## Li at the Σ5 (310)[001] symmetric tilt grain boundary in bcc Mo, substituting on the most open Mo site, one solute atom per 0.78 nm²
r²SCAN results
remark: this method missed its lab check
ΔE_seg (bulk Mo substitutional reference, negative = exothermic segregation): -0.17 eV

## InAl7N8 in Cm, Na on Al's site, an ordered alloy, on the 2a site with 4 N neighbours at a mean 1.91 Å
DD-RSH-CAM results
ε(0/1+) − E_v: 1.13 eV
E_c − ε(0/1+): 4.08 eV
ε(1−/0) − E_v: 1.72 eV
E_c − ε(1−/0): 3.50 eV

## bare AlN(10-10), surface Al atom (bonded to 3 N, and to C of the adsorbate; level with the adsorbate-free surface's top heavy atom; one of 2 alike) beside adsorbed Pt(MeCp)Me3 (with a ligand detached from its metal), coverage 1.08 per nm²
r2SCAN+rVV10 results
remark: partly dissociated, with a bond stretched by over 18%
smallest bond length d(Al–N): 1.79 Å
longest Al–N bond length: 1.91 Å
bond length between surface Al and adsorbate C: 2.14 Å

## interstitial oxygen close to the interface between Al2SiO5 and GaN(0001), 5.4 Å into the GaN from interface 2, the N face, (000-1), of GaN against Al2SiO5, bonded to 4 Ga at charge +2, bonded to 3 Ga at charge -2, Fermi level at the VBM of GaN, against O2 molecules
HISS results
remark: one site in one model; not checked against measurements
defect formation energy in charge state 0: 1.72 eV
defect formation energy in charge state -1: 5.88 eV
defect formation energy in charge state -2: 8.42 eV

## h-BN (monolayer, free-standing), defect: Fe_N
r2SCAN+rVV10 results
remark: depends on the cell's size; a lower bound, as the guest's own compounds aren't counted; not checked against measurements
formation energy of the neutral defect under B-rich conditions, with μ_Fe referenced to bcc Fe: 6.35 eV
formation energy of the neutral defect under N-rich conditions, with μ_Fe referenced to bcc Fe: 9.04 eV

## low quartz (silicon(IV) oxide), Al–Li defect pair (Al(Si)–Li(i)), charge +1, spin 1/2, about C1 symmetry, nucleus: O with 1 Si at 1.69 Å and 1 Al at 1.82 Å, with the most spin
DD-PBE0 on HSE06 geometries results
remark: HSE06, which gave the structure, may spread the hole too far
a_iso(¹⁷O): -63.9 MHz
anisotropic part b of the ¹⁷O hyperfine interaction (A∥ = a_iso + 2b): -134 MHz
oxygen-17 quadrupole coupling constant (QCC): -14.9 MHz
N↑ − N↓ in the atom's Voronoi cell: 0.886 electrons

## NbAs in I41md, free-standing 2.95 nm thick (001) film, 20 atomic layers, unlike faces with the top one Nb-terminated, with 8.3 F atoms/nm² adsorbed in an ordered layer on the top face, 300 K, current along the less conductive in-plane <100> axis, by projection on atomic spheres
r²SCAN results
fraction of the ballistic conductance carried by the adsorbed F atoms: 1.0 %
proportion of the total ballistic conductance G_bal in atomic plane 1 from the top (a plane of niobium): 14.7 %
proportion of the total ballistic conductance G_bal in atomic plane 2 from the top (a plane of arsenic): 1.2 %
proportion of the total ballistic conductance G_bal in atomic plane 3 from the top (a plane of niobium): 11.1 %
proportion of the total ballistic conductance G_bal in atomic plane 4 from the top (a plane of arsenic): 1.0 %
proportion of the total ballistic conductance G_bal in atomic plane 5 from the top (a plane of niobium): 6.0 %

## beta-gallium sesquioxide, F–Mg defect pair (F(O)–Mg(Ga)), charge +1, spin 1/2, on the O site with 3 Ga at a mean 1.91 Å and the Ga site with 6 O at a mean 2.00 Å, about C1 symmetry, nucleus: F with 1 Ga at 1.90 Å and 1 Mg at 2.11 Å, part of the defect, 3.1 Å from the atom with the most spin
PBEsol on HSE06 geometries results
remark: in a test radical the isotropic part was over 25% off the all-electron value
a_iso(¹⁹F): -3.43 MHz
¹⁹F axial hyperfine parameter (A∥ − a_iso)/2: 0.28 MHz

## ZrN in Fm-3m, in tension along [111], other stresses relaxed
GGA-PBEsol results
true tensile stress at 1% strain: 3.23 GPa
true tensile stress at 2.5% strain: 8.09 GPa
true tensile stress at 5% strain: 16.1 GPa
true tensile stress at 7.5% strain: 24.1 GPa
true tensile stress at 10% strain: 32.1 GPa
true tensile stress at 12.5% strain: 39.8 GPa

## rock-salt MgO:Y with 2 Y_Mg and 1 Mg vacancy in 16 formula units, most favorable arrangement found, cell and ions relaxed, space group C2, referred to pseudo-cubic axes a ≤ b ≤ c
PBEsol on r2SCAN+rVV10 geometries results
remark: not checked against measurements
a-axis Born effective charge averaged over the O atoms: -2.09 e
mean Born charge of oxygen in the b direction: -2.08 e
average dynamical effective charge of oxygen in the c direction: -2.08 e

## beta-trisilicon tetranitride, Hf–O defect pair (Hf(Si)–O(i)), charge -1, spin 1/2, about C1 symmetry, nucleus: O with 1 Si at 1.79 Å, 1 Hf at 2.04 Å and 1 N at 2.06 Å, part of the defect and with the most spin
DD-PBE0 on HSE06 geometries results
remark: this charge is never the stable one
a_iso(¹⁷O): -38.5 MHz
anisotropic part b of the ¹⁷O hyperfine interaction (A∥ = a_iso + 2b): -81.0 MHz
oxygen-17 quadrupole coupling constant (QCC): -6.20 MHz
N↑ − N↓ in the atom's Voronoi cell: 0.489 electrons

## clean rutile TiO2 (110) surface, ordered monolayer of the sulfonic acid C10H5F17O3S (R-SO3H → RSO3* + H*, R = 1H,1H,2H,2H-perfluorodecyl, H* on a surface anion), areal density 3.49 nm⁻², 2-molecule supercell
BEEF-vdW on rev-vdW-DF2 geometries results
remark: not checked against measurements; sensitive to the slab's thickness
energy of reaction per attached molecule starting from the unfunctionalised substrate and the gas (negative if downhill): -2.11 eV

## all-amorphous HfO2-on-In3GaZn2O8 stack, interstitial H (charge +1; 0.7 Å into the amorphous HfO2 from the interface; nearest its centre are H at 0.0 Å, O at 1.0 Å and O at 2.3 Å) in a stack
PBEsol on HSE06 geometries results
remark: atoms' shifts narrowly missed their lab check; one small model of the interface
O 1s ΔBE due to the defect (initial state, single atom, r = 1.0 Å from the defect centre): 1.38 eV
O 1s ΔBE due to the defect (initial state, single atom, r = 2.3 Å from the defect centre): 0.32 eV
O 1s ΔBE due to the defect (initial state, single atom, r = 2.5 Å from the defect centre): 0.17 eV
defect-induced initial-state Hf 4f binding-energy shift averaged over 2 atoms 2.6 Å from the defect center: 0.31 eV
defect-induced initial-state O 1s binding-energy shift averaged over 3 atoms 2.7 Å from the defect center: 0.12 eV
Hf 4f ΔBE due to the defect (initial state, single atom, r = 2.8 Å from the defect centre): 0.20 eV

## diamond cubic elemental silicon, Sn–Zn defect pair (Sn(Si)–Zn(Si)), total magnetic moment 1 μB for q = -1 and 0 μB for q = -2
HISS results
remark: this method missed its lab check
ε(2−/1−) − E_v: 1.12 eV
E_c − ε(2−/1−): 0.30 eV

## coherent epitaxial Si0.75Ge0.25 film on Si(001), Si atom (bonded to 3 Si at 2.35 to 2.50 Å; 2.0 Å from the defect's centre; 7.6 Å into the Si0.75Ge0.25 from the other interface) at a Si vacancy (charge -1; spin moment 1 μB; 7.6 Å into the Si0.75Ge0.25 from the interface) in a stack
HSE results
remark: one small model of the interface
ground-state intrinsic atomic orbital charge q_IAO of Si: 0.00 e

## CCHN* dissociation to CHC* + N* on the CoSi2(110) surface exposing both Co and Si
r2SCAN+rVV10//rev-vdW-DF2 results
remark: not checked against measurements
reaction energy at infinite separation of the adsorbed species: 0.46 eV

## CuAu-I ordered GaInAs2 in P-4m2, substitutional Ag on the Ga site, total magnetic moment 1 μB for q = -1 and 0 μB for q = -2
HISS + one-dimensional multiphonon theory with HSE06 coupling results
remark: from an extrapolated curve; other routes probably dominate; depends on where the coupling is taken; such values missed their lab check badly, and real capture can be far faster
σ_p (direct multiphonon, 300 K, q = -2): 1.2e-21 cm²

## amorphous In-Ga-Zn oxide (In:Ga:Zn = 5:1:6), In atom (neighbours O at 2.11, 2.16, 2.17 and 2.21 Å; H at 1.77 Å; nearest metal Zn at 2.98 Å; 1.77 Å from the defect) at an O vacancy holding two H (charge 0; as two H on metals; the missing O was bonded to 1 In and 2 Zn; nearest metals Zn at 1.9 Å, In at 2.1 Å, Zn at 2.1 Å, Zn at 2.8 Å and Zn at 3.0 Å)
r2SCAN ΔSCF results
remark: not checked against measurements; a learned potential made the glass; includes a lasting rearrangement of the glass
In 3d core-level shift (CLS) from the mean In binding energy in the pristine film: -0.03 eV

## clean, distorted cubic TaN(100) surface, C atom (bonded to 3 H and C; one of 2 alike) of intact adsorbed ZnEt2, θ = 0.65 nm⁻²
r2SCAN+rVV10 results
remark: the thin slab distorts; the surface is metastable, as it has a lower form
smallest bond length d(C–H): 1.09 Å
longest C–H bond length: 1.10 Å
C-C bond distance: 1.53 Å
vertical position with respect to the top non-H surface atom prior to adsorption: 2.6 Å

## amorphous mixed oxide of indium, gallium and zinc in the atomic proportions 1:2:1, Zn atom (bonded to 5 O; 3.45 Å from the defect) at an O vacancy (charge +2; the missing O was bonded to 1 In and 2 Ga; nearest metals Ga at 2.0 Å, In at 2.4 Å, Ga at 3.0 Å, Ga at 3.1 Å and Ga at 3.2 Å)
LAK on r2SCAN geometries results
remark: such values missed their lab check; a learned potential made the glass
⁶⁷Zn quadrupole coupling C_Q (eQV_zz/h): 14.3 MHz

## gaseous ZnMe(NMe2), name: (dimethylamido)(methyl)zinc
binary-encounter-Bethe (BEB) theory on G0W0 levels//ωB97X-D3(BJ) results
remark: not checked against measurements
total ionisation cross section σ_ion for 50 eV electrons: 13.8 Å²
total ionisation cross section σ_ion for 70 eV electrons: 14.8 Å²
total ionisation cross section σ_ion for 100 eV electrons: 14.6 Å²
total ionisation cross section σ_ion for 200 eV electrons: 12.1 Å²
total ionisation cross section σ_ion for 500 eV electrons: 7.56 Å²
total ionisation cross section σ_ion for 1000 eV electrons: 4.74 Å²

## GaAlSb2 in P-4m2, P on Ga's site, an ordered alloy, in the growth that favours it most, with chemical potentials relative to the elements of -0.98 eV for P and -0.41 eV for Ga
r2SCAN+rVV10 with HSE06 band edges results
remark: not checked against measurements
formation energy in the +2 charge state with the Fermi level at the valence band maximum: 1.83 eV
formation energy in the +1 charge state with the Fermi level at the valence band maximum: 2.08 eV
formation energy in the 0 charge state with the Fermi level at the valence band maximum: 2.68 eV
formation energy in the -2 charge state with the Fermi level at the valence band maximum: 5.42 eV
defect formation energy with E_F halfway between the VBM and CBM: 2.62 eV

## MoSi2 in I4/mmm, cleavage through a sheet of Al on Mo sites in the (001) plane, C11b structure, 2.44 Al per nm² or 1 per 4 primitive cells of the plane, neutral cell, cut between atomic planes 1.33 Å apart, with Si outermost on both sides
r²SCAN results
rigid decohesion energy at an opening of 2.2 Å: 4.013 J/m2
energy per unit area to pull the two halves far apart without relaxation: 4.333 J/m2

## Cl adsorbed on clean InP(110), coverage 10.9 nm⁻², reaction HCl(g) → Cl(surface) + 1/2 H2(g), A = 1.47 nm² per surface cell
rev-vdW-DF2//r2SCAN+rVV10 results
remark: r2SCAN+rVV10 missed its lab check on metals; a rebuilt layer, which a real surface needn't reach
integral reaction energy at this coverage, averaged from zero coverage: -0.75 eV

## paraguanajuatite (dibismuth triselenide), substitutional Mo on the Bi site, Δμ_i = 0 for all elements, relative to the elemental phases
r2SCAN+rVV10 with HSE06 band edges results
remark: not checked against measurements
defect formation energy with E_F halfway between the VBM and CBM: 0.51 eV
q minimizing the formation energy E_f(q) at E_F = E_g/2 above the VBM: 0.00 e

## GeS2 in non-crystalline form, one H2O molecule
transition-state theory on PBE0-D3(BJ) on r2SCAN+rVV10 geometries results
remark: not checked against measurements; a learned potential made the glass; uncertain by an order of magnitude or more; a real film may be far more permeable; in some cells a lower path may be missing, or what the saddle joins is unconfirmed, or the barrier is only a lower bound for its path, or one of the path's saddles is unconfirmed, so the barrier may be too low, or the top is approximate, as no saddle converged
decadic logarithm of the gas permeability coefficient in mol/(m s Pa), low-concentration limit, 200 °C, median of 5 model cells: -14.6
decadic logarithm of the gas permeability coefficient in mol/(m s Pa), low-concentration limit, 400 °C, median of 5 model cells: -14.7

## Ni-adatom defect on free-standing monolayer GeS in the puckered phase
HSE results
remark: the same atoms are lower as another defect; such values missed their lab check
ε(0/1+) − E_v: 1.06 eV
E_c − ε(0/1+): 1.40 eV
ε(+1/0) vs. vacuum: -4.54 eV
ε(1−/0) − E_v: 1.61 eV
E_c − ε(1−/0): 0.85 eV
ε(0/-1) vs. vacuum: -3.98 eV

## h-BN-like BeO with 41.7% Zn substitution on the cation sublattice, layers constrained to be planar, cell and ions relaxed to zero stress, single Be28Zn20O48 SQS cell
LDA results
remark: the same calculation in HSE06 missed its lab check
computed electronic band gap (counting any defect levels): 2.90 eV

## slab model of the tetragonal HfO2 (100) surface (P42/nmc, free-standing, 8 cation layers), orientation given for a 3.6 × 3.6 × 5.2 Å bulk cell, top and bottom each with 1 × (O exchanged for 2 F) per 37 Å²
r2SCAN+rVV10 results
remark: not checked against measurements; it may have no barrier to the lower form; only metastable; the k-mesh can miss a band edge
ionisation potential averaged over the two faces: 8.26 eV
electron affinity E_vac − E_C (avg. of both sides): 3.38 eV

## an extra Ti atom in amorphous SiOₓ with x = 1.5, mean over cells' lowest sites
PBEsol on r2SCAN geometries results
remark: not checked against measurements; the glass is a bond-switching model; inside a band
ε(2+/3+) − E_v: -0.97 eV

## amorphous In-Zn-O with In:Zn = 1:3, mean spectrum of 8 random O atoms, pristine, quenched model 6, 1 eV broadening, energies calibrated against the measured ZnO peak
r2SCAN with a full core hole results
remark: not checked against measurements; a learned potential made the glass
cross-section at the top of the only O K-edge NEXAFS peak: 0.93 Mb

## elementary step Ni(CH2CHCH2)2* → Ni(CH2CHCH2)(CH2CHCH)* + H* on NiAl(110) (Al/Ni termination, CH3 precoverage 6.4 nm⁻²), lateral cell area: 0.94 nm²
RPBE//rev-vdW-DF2 results
remark: the barrier may be far too high, as the path may not begin at the reactant's lowest pose; the reactant is unbound in this method, so this means little
E_a from the adsorbed reactant: 2.43 eV